Computed values

With AM05+SOC, we obtain for GaAl₅P₃Sb₃ (space group No. 25) a calculated HOMO-LUMO energy gap ΔE_HL of 0.159 eV. With DFT (LDA), we obtain for a P-for-Se substitution (P(Se)) (site 1 of 6) in ordered CdSe₀.₇₅Te₀.₂₅ (space group No. 156) (substitution level 1/18) a calculated HOMO-LUMO energy gap ΔE_HL of 0.000 eV. Calculations on Bi substituting for Cd in Cd2MnSbO6 (space group C2/m) (1 in 8) with DD-RSH-CAM (remark: not the ground state) yield a calculated HOMO-LUMO energy gap ΔE_HL of 1.349 eV, a total spin moment per cell of 17 μ_B and a largest atomic spin magnetic moment of 4.317 μ_B. With SCAN, we obtain for the neutral Sb self-interstitial (Sbᵢ) in ordered In₀.₂₅Ga₀.₇₅As₀.₃₇₅Sb₀.₆₂₅ (space group No. 42) (32 atoms per supercell) a calculated HOMO-LUMO energy gap ΔE_HL of 0.000 eV. With DFT (PBEsol), we obtain for a Zn-for-In substitution (Zn(In)) in WZ indium arsenide (substitution level 1/24) a calculated HOMO-LUMO energy gap ΔE_HL of 0.000 eV. Calculations on a Ga-for-Cu substitution (Ga(Cu)) (site 1 of 2) in kesterite copper zinc germanium sulfide (space group No. 82) (substitution level 1/8) with LDA+SOC yield a calculated HOMO-LUMO energy gap ΔE_HL of 0.000 eV. With revPBE0, we obtain for a neutral vacancy on the Pb sublattice (V(Pb)) in Pb₂CdS₃ (space group No. 164) (24 atoms per supercell) (remark: doubtful: the k-points may have missed a band edge, or a crossing of bands) a calculated HOMO-LUMO energy gap ΔE_HL of 0.575 eV. Calculations on a Mg-for-Au substitution (Mg(Au)) (site 1 of 2) in potassium tetrachloroaurate (KAuCl₄) (space group No. 14) (substitution level 1/4) with DSH yield a calculated HOMO-LUMO energy gap ΔE_HL of 4.075 eV, a total spin moment per cell of 1 μ_B and a largest atomic spin magnetic moment of 0.401 μ_B. Calculations on a Mo-for-Ta substitution (Mo(Ta)) (site 2 of 2) in LuScTa₂O₈ (space group No. 3) (substitution level 1/4) with hybrid DFT (HSE06) yield a calculated HOMO-LUMO energy gap ΔE_HL of 2.168 eV, a total spin moment per cell of 1 μ_B and a largest atomic spin magnetic moment of 0.862 μ_B. Calculations on a neutral vacancy on the Si sublattice (V(Si)) (site 6 of 7) in ordered Ge₀.₁₂₅Si₀.₈₇₅ (space group No. 31) (32 atoms per supercell) with vdW-DF2 yield a calculated HOMO-LUMO energy gap ΔE_HL of 0.000 eV. With r2SCAN+rVV10, we obtain for Cs₂MnF₅ (space group No. 123) (remark: not the ground state) a calculated HOMO-LUMO energy gap ΔE_HL of 0.886 eV. Calculations on a S-for-Br substitution (S(Br)) (site 2 of 2) in Pb₄AsSbBr₂ (space group No. 10) (substitution level 1/8) with hybrid DFT (HSE06) yield a calculated HOMO-LUMO energy gap ΔE_HL of 0.000 eV. With hybrid DFT (HSE06), we obtain for a neutral Br vacancy in EuBrI (space group Pnma) (24-atom cell) a calculated HOMO-LUMO energy gap ΔE_HL of 0.704 eV, a total spin moment per cell of 57 μ_B and a largest atomic spin magnetic moment of 6.780 μ_B. Calculations on Be substituting for Sn in Cd2SnO4 (space group Pbam) (1 in 4) with r2SCAN0 yield a calculated HOMO-LUMO energy gap ΔE_HL of 2.205 eV, a total spin moment per cell of 2 μ_B and a largest atomic spin magnetic moment of 0.679 μ_B. Calculations on a neutral Te-on-Ge antisite (site 2 of 3) in Sn2Ge3SeTe4 (space group Cm) (30-atom cell) with r2SCAN+rVV10 yield a calculated HOMO-LUMO energy gap ΔE_HL of 0.000 eV. With DFT (PBEsol), we obtain for a neutral vacancy on the Ga sublattice (V(Ga)) (site 6 of 8) in a sheet of ordered GaTe₀.₅Se₀.₂₅S₀.₂₅ (32 atoms per supercell) a calculated HOMO-LUMO energy gap ΔE_HL of 0.000 eV. Calculations on a Pb-for-In substitution (Pb(In)) in NaMg₂InSe₄ (space group No. 121) (substitution level 1/5) with r2SCAN+rVV10 yield a calculated HOMO-LUMO energy gap ΔE_HL of 0.360 eV. With hybrid DFT (HSE06), we obtain for a neutral H interstitial in LiCl (space group P63/mmc) (48-atom cell) a calculated HOMO-LUMO energy gap ΔE_HL of 3.451 eV, a total spin moment per cell of 1 μ_B and a largest atomic spin magnetic moment of 0.584 μ_B. With optB88-vdW, we obtain for a neutral vacancy on the In sublattice (V(In)) (next to 3 As and 1 Sb) in ordered In₀.₇₅Al₀.₂₅As₀.₇₅Sb₀.₂₅ (space group No. 25) (32 atoms per supercell) a calculated HOMO-LUMO energy gap ΔE_HL of 0.000 eV. Calculations on Ga substituting for Si in TiOsRuSi (space group F-43m) (1 in 8) with DFT (r2SCAN) yield a calculated HOMO-LUMO energy gap ΔE_HL of 0.000 eV. With PBEsol+D3, we obtain for neutral antisite Ga on the As sublattice (Ga(As)) in Ga₄NP₂As (space group No. 115) (32 atoms per supercell) (remark: doubtful: the moment doesn't fit the electron count, so bands are partly filled on this k-mesh) a calculated HOMO-LUMO energy gap ΔE_HL of 0.000 eV. With hybrid DFT (HSE06), we obtain for Ta substituting for Ag (5-fold site) in Ag6SiSO8 (space group I41/amd) (1 in 12) a calculated HOMO-LUMO energy gap ΔE_HL of 0.338 eV. With RS-DDH, we obtain for a Pb-for-Ag substitution (Pb(Ag)) in Rb₂AgBr₃ (space group No. 62) (substitution level 1/8) a calculated HOMO-LUMO energy gap ΔE_HL of 2.814 eV, a total spin moment per cell of 1 μ_B and a largest atomic spin magnetic moment of 0.319 μ_B. With hybrid DFT (HSE06), we obtain for a Zr-for-Te substitution (Zr(Te)) (next to 3 As) in Ge₂As₂Te₅ (space group No. 164) (substitution level 1/20) a calculated HOMO-LUMO energy gap ΔE_HL of 0.000 eV. Calculations on In₄Ga₃Sb₇ (space group No. 8) with r2SCAN+D3(BJ)-ATM yield a calculated HOMO-LUMO energy gap ΔE_HL of 0.000 eV. Calculations on N substituting for O (site 3 of 3) in a sheet of NpSeO5 (10% N) with hybrid DFT (HSE06) yield a calculated HOMO-LUMO energy gap ΔE_HL of 3.017 eV, a total spin moment per cell of 1 μ_B and a largest atomic spin magnetic moment of 0.751 μ_B. With LMBJ, we obtain for a Te-for-Ga substitution (Te(Ga)) in hexagonal YGaO₃ (space group No. 185) (substitution level 1/6) a calculated HOMO-LUMO energy gap ΔE_HL of 0.906 eV. With hybrid DFT (HSE06), we obtain for a Si-for-Sb substitution (Si(Sb)) (site 2 of 2) in CaSb (space group No. 189) (substitution level 1/18) (remark: doubtful: the cell isn't fully relaxed) a calculated HOMO-LUMO energy gap ΔE_HL of 0.000 eV. With DFT (r2SCAN), we obtain for neutral antisite Ni on the Co sublattice (Ni(Co)) in CuCoNiO₄ (space group No. 74) (28 atoms per supercell) (remark: doubtful: the cells may be in different spin or electronic states, so their differences needn't come from the stated change) a calculated HOMO-LUMO energy gap ΔE_HL of 0.000 eV. Calculations on a Ti-for-Bi substitution (Ti(Bi)) in Ba₂BiInSe₅ (space group No. 36) (25% Ti substitution) with DFT (r2SCAN) yield a calculated HOMO-LUMO energy gap ΔE_HL of 0.438 eV. Calculations on a neutral vacancy on the Si sublattice (V(Si)) (next to 2 Ge and 2 Si) in ordered Sn₀.₁₂₅Ge₀.₂₅Si₀.₆₂₅ (space group No. 25) (32 atoms per supercell) with hybrid DFT (HSE06) yield a calculated HOMO-LUMO energy gap ΔE_HL of 0.000 eV. With DFT (LDA), we obtain for the neutral P self-interstitial (Pᵢ) in ordered In₀.₃₇₅Al₀.₆₂₅P₀.₁₂₅As₀.₈₇₅ (space group No. 8) (48 atoms per supercell) a calculated HOMO-LUMO energy gap ΔE_HL of 0.000 eV.